DFT results

Task: estimate the rev-vdW-DF2//r2SCAN+rVV10 result for the removal of one surface atom as NH3(g) on β-Si3N4(0001) with 6.0 NH2 and 6.0 NH per nm², after adsorbing 1.3 HF per nm² (1.50 nm² cell) (remark: not checked against measurements; an upper bound).
Answer: energy of removal at the most favourable site found, using surface ligands where any are needed 0.44 eV

Q: What does PBE0-D3(BJ)//ωB97X-D3(BJ) give for the electron-induced heterolytic cleavage CFBr$_{2}$ → CBr$_{2}$⁺ + F⁻ in the gas phase (remark: not checked against measurements)?
A: The thermochemical threshold at 0 K is 9.78 eV.

Q: What does optB88-vdW//rev-vdW-DF2 give for the elementary step CH$_{3}$C(CH$_{2}$)OH* + * → CH$_{3}$C(CH)OH* + H* on Cu(111) (remark: the same calculation in rev-vdW-DF2 missed its lab check)?
A: The E$_{TS}$ − E$_{IS}$, with the adsorbed reactant as initial state is 1.42 eV and the transition-state level on the energy profile, with the gas-phase reactant as zero is 0.75 eV.

Task: estimate the PBEsol + Boltzmann transport with a constant mean free path result for EuGe2-type calcium disilicide (r2SCAN lattice parameters and atomic positions) (remark: the same calculation in r2SCAN missed its lab check; the mean Hall coefficient's sign depends on the scattering that is assumed).
Answer: weak-field ordinary Hall coefficient at 295 K with the magnetic field along the a axis -3.42 ×10⁻¹⁰ m³/C, low-field ordinary Hall coeff. (295 K, B ∥ c, n-type negative) -10.5 ×10⁻¹⁰ m³/C and orientation-averaged normal Hall coefficient at 295 K (low field, negative for n-type conduction) -5.79 ×10⁻¹⁰ m³/C

Task: estimate the HSE06 on r2SCAN geometries result for an O atom (bonded to 2 In and 2 Ga at 1.89 to 2.31 Å) in amorphous InGaZnO$_{4}$ (a-InGaZnO$_{4}$) (pristine, quenched model 2) (remark: such values missed their lab check; a learned potential made the glass).
Answer: ¹⁷O quadrupole coupling C_Q (eQV_zz/h) -2.44 MHz

Q: What does r2SCAN+rVV10 give for a C atom (in C6H17HfN2; bonded to 3 H and N; 3.2 Å above the adsorbate-free surface's top heavy atom) of the adsorbed product of the step O-Hf(NEtMe)3* + H2 → O-HfH(NEtMe)2* + HNEtMe (earlier: Hf(NEtMe)4 binds at O-H and loses NEtMe as HNEtMe) on SiO$_{2}$(101) (α-cristobalite, single SiOH: 4.9 nm⁻²) (adsorbate coverage of 0.61 per nm²) (remark: the product may have lower forms)?
A: The bond length d(C-H) is 1.10 angstrom and the bond length d(C-N) is 1.45 angstrom.

Q: What does RPBE//rev-vdW-DF2 give for the dissociation of adsorbed BH into adsorbed B and H on Rh(111) with 13.9 preadsorbed F atoms per nm² (cell cross-section 1.01 nm^2) (remark: an adsorbed atom has sunk below the surface; only an estimate, as no saddle converged)?
A: The reverse activation barrier from the separately adsorbed products is 0.83 eV.

Task: estimate the r2SCAN on HSE06 geometries result for Os in an interstitial position in c-silicon (charge 0, spin 1, about Td symmetry, nucleus: Si with 4 Si at 2.36 Å, 6.08 Å from the atom with the most spin, mean of 24 alike).
Answer: local spin population from Voronoi analysis 0.005 electrons

Q: What does DFT (r2SCAN) give for an O atom (bonded to 3 In and 1 Ga; 2.95 Å from the defect) at interstitial H (charge -1; as a hydroxyl; nearest metals In at 2.6 Å, Ga at 2.6 Å, In at 2.8 Å, In at 2.8 Å and In at 3.1 Å) in amorphous indium gallium oxide with an atomic In:Ga ratio of 3:1 (remark: not checked against measurements; a learned potential made the glass; it may ionize in a larger cell; metals trap two of the electrons, and in HSE06 such forms are almost never as stable as charge +1; includes a lasting rearrangement of the glass; without the cell's charged background, about 0.2 eV higher per unit of positive charge; with the core hole its sign may differ)?
A: The initial-state O 1s core-level shift (CLS) from the mean O binding energy in the defect-free film is 0.08 eV and the change in the atom's initial-state O 1s binding energy on introducing the defect is 0.14 eV.

Task: estimate the r2SCAN+rVV10 result for a vacuum-separated ZrO$_{2}$ (001) slab containing 6 cation layers and constructed from the monoclinic structure (space group P21/c) (ε$_{xx}$ = ε$_{yy}$ = -3%, clean slab) (remark: not checked against measurements).
Answer: average Bader charge on the cations of cation plane 1, counting inwards from the surface (mean of the two sides) 2.60 e, average Bader charge on the cations of cation plane 2, counting inwards from the surface (mean of the two sides) 2.66 e and average Bader charge on the cations of cation plane 3, counting inwards from the surface (mean of the two sides) 2.66 e

Q: What does HSE06-D3//r2SCAN+rVV10 give for EtI adsorbed on amorphous HfO2 with 6.7 OH per nm² (associative (non-dissociative) adsorption at 0.84 nm⁻²) (remark: not checked against measurements; one small patch, and a learned potential made the glass)?
A: The E$_{ad}$ (negative values indicate attraction to the surface) is -1.03 eV.

Q: What does PBEsol (partly with r2SCAN force constants) + T-matrix and Boltzmann transport give for Li in an interstitial position in MgO (magnesia) (space group Fm-3m) (charge state +1, free-carrier scattering neglected, defect concentration 1 × 10²⁰ cm⁻³) (remark: the same calculation in r2SCAN missed its lab check on dopants that give free carriers; the defect's scattering is probably a little low)?
A: The lattice thermal conductivity (LTC) at T = 200 K is 62.0 W/(m K), the lattice thermal conductivity (LTC) at T = 400 K is 32.0 W/(m K) and the lattice thermal conductivity (LTC) at T = 600 K is 21.2 W/(m K).

Q: What does harmonic transition-state theory on RPBE//rev-vdW-DF2 give for the reaction Ru(hfac)2* + O* → Ru(CF3C(O)CC(CF3)O)(hfac)* + OH* on Ru(0001) (hfac: hexafluoroacetylacetonate)?
A: The common logarithm of the rate constant of the forward reaction in s⁻¹ per site, at 200 °C and unit coverages is -7.5, the common logarithm of the rate constant of the forward reaction in s⁻¹ per site, at 300 °C and unit coverages is -3.8, the common logarithm of the rate constant of the forward reaction in s⁻¹ per site, at 400 °C and unit coverages is -1.2 and the log10 of the reverse reaction rate per site in s⁻¹ at unit coverages and 300 °C is -0.9.

Q: What does DFT (PBEsol) give for randomly distributed Si vacancies in Mo$_{3}$Si (trimolybdenum silicide) (space group Pm-3n) (concentration 25% on the silicon sublattice, 6.2 per 100 sites overall)?
A: The theoretical density is 9.18 g/cm³ and the volumetric strain with respect to the ideal crystal with an equal number of sites (error bar of at least 0.5 percentage points) is -2.1 %.

Q: What does DFT (r2SCAN) give for an additional molybdenum atom in the amorphous Si$_{2}$N$_{2}$O matrix (for q = +1, averaged over cells with only the lowest-energy site of each counted) (remark: a learned potential made the glass; the guest binds to a flaw of the glass in some cells)?
A: The net atomic charge of Mo from Bader analysis is 1.44 e and the net spin magnetization is 2.3 μB.

Q: What does rev-vdW-DF2 give for the reaction Ti(CH3CH(CH2)CH3)Br3* + H* → TiBr3* + CH3CH(CH3)CH3* on Al-terminated γ-TiAl(110) (remark: this method puts whole depositions too far uphill)?
A: The reaction energy with each species adsorbed separately is 0.00 eV.

Q: What does r2SCAN+rVV10 give for Ce-alloyed polar Pca2₁ HfO$_{2}$ with Ce on 6.25% of cation sites (single-domain (001) epitaxial film at +2% in-plane biaxial strain, single Hf$_{30}$Ce$_{2}$O$_{64}$ SQS, 1 ∥ long axis, 3 ∥ polarization defined relative to the fluorite phase)?
A: The frozen-ion piezoelectric constant e33 is 0.58 C/m², the ion-relaxation contribution to e33 is -2.71 C/m² and the frozen-ion elastic constant C33 is 425 GPa.

Task: estimate the r2SCAN + a Boltzmann size-effect model result for B20 RhSi (space group P213) ((111) top surface, current along [10-1], single crystal with fully diffuse surfaces) (remark: not checked against measurements; its bulk resistivity comes from a calculation that missed its lab check; leaves out conduction by topological surface states).
Answer: ρ$_{film}$ (5 nm, 295 K) 147 micro-ohm cm, ρ$_{film}$ (10 nm, 295 K) 107 micro-ohm cm and ρ$_{film}$ (20 nm, 295 K) 85.7 micro-ohm cm

Task: estimate the rev-vdW-DF2 result for a layer of surface-bound methylcyclopentadienyl groups on (111)-oriented platinum (cell cross-section 1.69 nm^2).
Answer: surface work function at 0.6 adsorbates/nm² 5.12 eV, layer-averaged Bader charge of the adsorbates at a surface density of 0.6 nm⁻² 0.15 e, surface work function at 1.2 adsorbates/nm² 4.45 eV, layer-averaged Bader charge of the adsorbates at a surface density of 1.2 nm⁻² 0.13 e, surface work function at 1.8 adsorbates/nm² 4.11 eV and layer-averaged Bader charge of the adsorbates at a surface density of 1.8 nm⁻² 0.02 e

Task: estimate the r2SCAN+rVV10 on r2SCAN geometries result for one additional Ga atom in an amorphous borosilicate network with four B atoms per 15 Si atoms (q = +1, cell-to-cell mean) (remark: not checked against measurements; the glass is a bond-switching model; a lower path may be missing).
Answer: diffusion barrier for 10 Å of travel starting at the global-minimum site 0.64 eV

Q: What does PBE0-D3(BJ)//ωB97X-D3(BJ) give for the gas-phase dissociative electron attachment e⁻ + SiCl2(OSiMe3) → SiCl2 + OSiMe3⁻ (remark: not checked against measurements)?
A: The thermochemical threshold at 0 K is 1.16 eV.

Q: What does RPBE//rev-vdW-DF2 give for MoF adsorbed on Mo(110) precovered with 7.1 N per nm² (1.12 nm² cell) (remark: the same calculation in rev-vdW-DF2 missed its lab check on clean surfaces)?
A: The ΔE$_{f}$ (vs. Mo(s), HF(g), H$_{2}$(g)) is -0.72 eV and the ΔE$_{ads}$ relative to the clean surface (positive = weaker adsorption) is -0.37 eV.

Task: estimate the HSE06+rVV10 on r2SCAN+rVV10 geometries result for one Zn atom on free-standing monolayer 1H-MoS2 with two neighbouring S vacancies in the upper face (where it lands from above, in a periodic sheet of 79 atoms).
Answer: highest occupied level relative to vacuum on the atom side -5.87 eV and LUMO energy referenced to vacuum at the atom-bearing face -4.74 eV

Q: What does DFT (PBEsol) give for Ru_3 on O-terminated TiN(111), O filling every site of the next N layer (adsorbed without reacting with the surface) (remark: the same calculation in r2SCAN+rVV10 missed its lab check; its magnetic state differs between methods; an idealized termination)?
A: The energy of the heaped or upright form less the flat-lying form is 0.04 eV.